Calculated properties

With r2SCAN+rVV10, we obtain for an unsupported orthorhombic GeO2(100) film (α-PbO2 type, Pbcn, 6 cation layers) (bare slab, Miller indices for a 4.3 × 5.3 × 4.8 Å cell) (remark: not checked against measurements) a surface formation energy (mean of both faces) of 2.1 J/m2, a total energy minus that of the bulk rutile (P42/mnm) phase of 655.5 meV per cation, an E_bulk(parent crystal) − E_bulk(rutile, P42/mnm) of 99.7 meV per cation and a magnitude of the vacuum-level step across the film of 0.01 eV. With r2SCAN-D4//PBE0-D3(BJ), we obtain for the gas-phase reaction ZnEt2 → ZnEt + Et (remark: the same calculation in ωB97M-V missed its lab check) a bond dissociation enthalpy (BDE) at 298 K of 250.3 kJ mol⁻¹. Calculations on the Tl–Tl pair (neutral atoms, isolated) (lowest-energy state found, zero impact parameter, as a function of c.m. collision energy) with scalar-relativistic PBE0 (remark: not checked against measurements) yield a turning-point distance for a collision energy of 300 eV of 1.074 Å, a turning-point distance for a collision energy of 1000 eV of 0.814 Å and a turning-point distance for a collision energy of 3000 eV of 0.608 Å. With ωB97X-D3(BJ), we obtain for gaseous SiH3OSiOSiH3 a permanent dipole moment of 1.32 D. Calculations on one Ta atom on free-standing monolayer 1H-MoTe2 with one Mo vacancy with HSE06+rVV10 on r2SCAN+rVV10 geometries (remark: the same calculation in r2SCAN+rVV10 missed its lab check) yield an E_b at the lowest-energy site, relative to the free atom (positive = bound) of 12.65 eV, an energy at the penetration transition state, referenced to the free atom of -4.94 eV, a most favorable site energy, adatom on the perfect sheet as reference of -10.24 eV and a saddle-point energy for permeation through the sheet, relative to an adatom on the pristine sheet of -2.53 eV. With RPBE//rev-vdW-DF2, we obtain for SiClI3* → SiI3* + Cl* on the Si-terminated C54-TiSi2(111) surface (remark: not checked against measurements) a reaction energy for separately adsorbed reactants and products of -0.71 eV. Calculations on the gas-phase oxidative addition CoCp(CO) + SiH2Cl2 → Co(SiH2Cl)CpCl(CO) with collision-limit rate theory on ωB97M-V//ωB97X-D3(BJ) (remark: this method missed its lab check on rates; no saddle was found, and the real rate may be far lower; needs a change of spin, so may be far slower; may be far slower at low pressure) yield a log10 of an upper bound on the reaction probability per collision (100 °C, singlet path, high-pressure limit) of -2.1, a log10 of an upper bound on the reaction probability per collision (200 °C, singlet path, high-pressure limit) of -3.0, a log10 of an upper bound on the reaction probability per collision (300 °C, singlet path, high-pressure limit) of -3.6 and a log10 of an upper bound on the reaction probability per collision (400 °C, singlet path, high-pressure limit) of -4.0. With ωB97M-V/SMD//B3LYP-D4 with no outer waters, we obtain for aqueous [VCl(OH)3(H2O)]⁻ (trigonal bipyramidal, triplet) a HOMO energy level (E_HOMO) of -8.358 eV, an energy of the lowest unoccupied molecular orbital (which may be diffuse) of 0.715 eV, a solvation energy from a continuum solvent model of -295.4 kJ mol⁻¹ and a μ (center-of-mass origin) of 5.13 D. Calculations on gaseous PH2(NHtBu) with PBE0-D3(BJ) yield a shortest P-H distance, centre to ligand of 1.420 Å, a r_max(P–H), central atom to ligand of 1.431 Å, a d_P-N (central atom-ligand bond) of 1.692 Å, an IAO charge on the central P of 0.36 e and a q_Bader(P), central atom of 1.76 e. With HSE06 on r2SCAN+rVV10 geometries, we obtain for RP-structured Ca2TiO4 (under stress-free conditions) (remark: not checked against measurements) an energy relative to 1 perovskite CaTiO3 + 1 rock-salt CaO of 91.2 meV per formula unit. With rev-vdW-DF2, we obtain for the band of the Si-N stretch of NH2 bonded to Si (mixed with the motion of the slab's own bonds; bend of NH bonded to two Si; one mode per cell) at the reacting site after the step N-HfCl3* + NH3 → N-HfCl2(NH2)* + HCl (earlier: HfCl4 binds at N-H and loses Cl as HCl) on β-Si3N4(0001) with surface densities of 6.0 nm⁻² for NH2 and 6.0 nm⁻² for NH (lateral cell size 1.5 nm²) (remark: such values missed their lab check in r2SCAN+rVV10; the product may have lower forms) a harmonic frequency of 785 cm-1. With transition-state theory on optB88-vdW//r2SCAN+rVV10, we obtain for the reaction O-H* + HfI4 → O-HfI3* + HI on monoclinic ZrO2(-111), hydroxylated (4.5 bridging OH per nm²) (1.33 nm² surface unit cell, gas-phase pressure of 10 Pa) (remark: r2SCAN+rVV10 missed its lab check on sticking probabilities; a lower path may exist; includes a rearrangement of the surface; other bonds change too) an Arrhenius activation energy of the surface reaction starting from the adsorbed state at 250 °C of 1.01 eV and a log10 of the forward rate constant from the adsorbed state (s⁻¹) at 250 °C of 3.4. Calculations on a Ga atom (bonded to 5 O; 3.71 Å from the defect) at interstitial H (charge +1; as a hydroxyl; nearest metals Ga at 2.3 Å, Ga at 2.5 Å, Ga at 2.6 Å, In at 2.7 Å and In at 3.5 Å) in amorphous multicomponent oxide with In, Ga and Zn cations in a mole ratio of 2:2:1 with LAK on r2SCAN geometries (remark: such values missed their lab check; a learned potential made the glass; includes a lasting rearrangement of the glass; the sign means little, as η is near 1) yield a ⁷¹Ga quadrupole coupling constant (C_Q) of -8.4 MHz. With r²SCAN, we obtain for Co at the Σ9 (221)[1-10] symmetric tilt grain boundary in fcc Rh (substituting on the most compressed Rh site, one solute atom per 0.87 nm²) (remark: this method missed its lab check) a dopant or impurity segregation energy, bulk Rh substitutional site as zero (negative if trapped) of -0.08 eV. Calculations on the reaction SiH3CH3(g) → SiH3* + CH3* (dissociative adsorption) at the two atoms of one dimer (bare Ge and bare Ge) on Ge(001)-(2×1):H surface, apart from the reacting sites (2.56 nm² slab cell) with transition-state theory on HSE06-D3(BJ)//r2SCAN+rVV10 with a ωB97M-V cluster correction (remark: r2SCAN+rVV10 missed its lab check on barriers) yield a decadic logarithm of the rate per available site in 1/s, from the gas phase over the barrier, at 1 Torr and 300 °C of -8.6, a decadic logarithm of the rate per available site in 1/s, from the gas phase over the barrier, at 1 Torr and 400 °C of -7.1, a decadic logarithm of the rate per available site in 1/s, from the gas phase over the barrier, at 1 Torr and 500 °C of -5.9, a log10 k (s⁻¹) for barrier crossing from the adsorbed state, 300 °C of -2.6, a log10 k (s⁻¹) for barrier crossing from the adsorbed state, 400 °C of -0.5 and a log10 k (s⁻¹) for barrier crossing from the adsorbed state, 500 °C of 1.1. Calculations on an isolated pair of neutral Al and Y atoms (lowest electronic state found, head-on collision, by centre-of-mass energy) with scalar-relativistic r2SCAN (remark: not checked against measurements) yield a turning-point distance for a collision energy of 1000 eV of 0.507 Å and a turning-point distance for a collision energy of 3000 eV of 0.3319 Å. With PBEsol, we obtain for the Zr adatom on the Zr-terminated (10-10) surface of P6/mmm Zr4Al3 (ideal bulk truncation, energetically most favorable termination) (remark: not checked against measurements; its lowest form is Zr on Al's site plus Al adatom) an effective formation energy for the stoichiometric composition of the bulk at 300 °C, relative to that bulk of 0.77 eV. With optB88-vdW//rev-vdW-DF2, we obtain for the reaction Al(CH3CH(CH2)CH3)2* + TaI5* → Al(CH3CH(CH2)CH3)2I* + TaI4* on Al-terminated Al3Ta(110) (remark: this method puts whole depositions too far uphill) a reaction energy for separately adsorbed reactants and products of -1.37 eV. Calculations on Si:ZrO2, tetragonal P42/nmc, 6.25% cation-site substitution with 1.56% O-site vacancies that are not charge-compensated (unstressed, disorder represented by a single Zr30Si2O63 quasirandom cell) with r²SCAN (remark: not checked against measurements; the tetragonal cell is distorted, and is tetragonal only on average) yield a tr(ε_∞)/3 of 5.14. With r²SCAN, we obtain for P on O's site in bixbyite In2O3 (Ia-3) (charge +1, C1 symmetry, local vibrational mode: the only one, mainly a stretch of O-P) (remark: its lab check passed, but had no case like this) a change in harmonic vibrational frequency on ¹⁸O labelling of one ¹⁶O lying 1.70 Å from the P of the defect of -27.5 cm-1. Calculations on CHOH* -> HCO* + H* on PtSi(011) with Si termination, in the b < a < c setting with rev-vdW-DF2 (remark: not checked against measurements) yield a reaction energy for separately adsorbed reactants and products of -0.72 eV. Calculations on an O atom (bonded to 1 In, 1 Ga and 1 Zn; 2.43 Å from the defect) at an O vacancy (charge 0; the missing O was bonded to 2 In and 2 Zn; nearest metals In at 1.7 Å, Zn at 1.8 Å, In at 2.4 Å, Ga at 3.0 Å and Zn at 3.5 Å) in non-crystalline InGaZnO4 with r²SCAN (remark: not checked against measurements; a learned potential made the glass; includes a lasting rearrangement of the glass; with the core hole its sign may differ) yield an initial-state O 1s core-level binding energy shift relative to the O average in the defect-free film of -0.06 eV and an initial-state O 1s core-level binding energy shift relative to the same atom in the defect-free structure of 0.16 eV. Calculations on the reaction Ir(cod)* → Ir* + cod* on Ir(211) (cod: 1,5-cyclooctadiene) with RPBE//rev-vdW-DF2 (remark: only an estimate, as no saddle converged) yield a forward barrier E_a,fwd, referenced to the adsorbed reactant of 1.30 eV. Calculations on vapor-phase SiCl2 insertion into a bond of TaI5 producing Ta(SiCl2I)I4 with PBE0-D3(BJ)//ωB97X-D3(BJ) (remark: the same calculation in ωB97M-V missed its lab check on transition metals' reaction enthalpies; the bond is only partly broken in the product) yield a molar reaction enthalpy Δ_rH at T = 298 K of -147.3 kJ mol⁻¹. With harmonic transition-state theory on r2SCAN+rVV10//rev-vdW-DF2, we obtain for the reaction SiCl2N(CH3)2* → N(CH3)2* + SiCl2* on Si-terminated MnP-type RhSi(011) (axes b < a < c) (remark: the same calculation in rev-vdW-DF2 missed its lab check on barriers) a log10(k_1/s⁻¹), forward step, T = 200 °C of 7.8, a log10(k_1/s⁻¹), forward step, T = 300 °C of 8.8, a log10(k_1/s⁻¹), forward step, T = 400 °C of 9.5 and a common logarithm of the rate constant of the back reaction in s⁻¹ per site, at 300 °C and unit coverages of 9.3. Calculations on the point defect H_C in monoclinic B4C (Cm, monoclinic) (Wyckoff 2a site, 4-fold coordinated by B, mean neighbour distance 1.56 Å) with HSE06 (remark: the host's gap may be too narrow; this method missed its lab check) yield a (0/+1) thermodynamic transition level above the valence band edge of 0.36 eV, a (0/+1) thermodynamic transition level below the conduction band edge of 3.44 eV, a (-1/0) thermodynamic transition level above the valence band edge of 0.93 eV and a (-1/0) thermodynamic transition level below the conduction band edge of 2.87 eV. With r²SCAN, we obtain for Li on Ru's site at the coherent twin boundary on (10-11) in Ru (P63/mmc) (remark: not checked against measurements) a segregation energy at the smaller site in the fault plane (negative = bound) of -0.407 eV. With transition-state theory on rev-vdW-DF2//r2SCAN+rVV10, we obtain for bis(ethylcyclopentadienyl)ruthenium adsorbed on a full inhibitor layer of hexafluoroacetylacetone (enol) (bound by Hhfac → C5HO2F6* + ½ H2; 2.7 per nm²) on clean Cu(111) (1.48 nm² surface unit cell, gas-phase pressure of 10 Pa) (remark: not checked against measurements; the inhibitors move aside, over an unknown barrier; with estimated vibrations) a log10 of the equilibrium fractional coverage by the intact molecule at 250 °C, ignoring reactions of -10.9. Calculations on an O atom (bonded to 1 Ga and 2 Zn; 2.84 Å from the defect) at an O vacancy holding two H (charge 0; as two H on metals; the missing O was bonded to 2 Ga and 1 Zn; nearest metals Ga at 1.8 Å, Zn at 2.0 Å, Zn at 2.5 Å, Zn at 2.6 Å and Zn at 3.5 Å) in amorphous gallium zinc oxide with an atomic Ga:Zn ratio of 1:2 with LAK on r2SCAN geometries (remark: such values missed their lab check; a learned potential made the glass; includes a lasting rearrangement of the glass) yield a ¹⁷O quadrupolar coupling constant C_Q of 4.14 MHz. Calculations on the aqueous cleavage of the Si-N bond of Si(NH2)2(OH)-NH2 (a cluster model of silicon nitride) by water (3 further explicit waters, in pure water, associative path) with DLPNO-CCSD(T)/CBS//B3LYP-D4 plus ωB97M-V/SMD solvation (remark: this method missed its lab check; ωB97M-V's Si-N barriers are far below those from measured etch rates) yield an overall free-energy barrier ΔG‡ (25 °C, largest climb from the reactants or any earlier minimum) of 66.7 kJ mol⁻¹ and a log10 of the pseudo-first-order Eyring rate constant per bond in s⁻¹ at 25 °C in pure water of 1.1. With HSE06 on r2SCAN geometries (VASP), we obtain for He interstitial at the (111) intrinsic stacking fault in cubic C (Fd-3m, cubic) (q = 0, with respect to the lowest-energy site in the bulk) (remark: not checked against measurements) an E_seg (1.0 Å from the fault midplane, coordinated by 6 C) of -1.432 eV. Calculations on the reaction C2H5* + H* → C2H6(g) (recombinative desorption) at the two atoms of one dimer (In-C2H5 and P-H) on otherwise clean mixed-dimer InP(001)-(2×4) surface (2.77 nm² slab cell) with ωB97M-V//r2SCAN+rVV10 (remark: not checked against measurements; the surface rearranged as it relaxed) yield a net reaction energy to the desorbed, separated products of -0.06 eV, a ΔE_r to the adsorbed product state, prior to desorption of -0.28 eV and a desorption energy of the volatile product of 0.22 eV.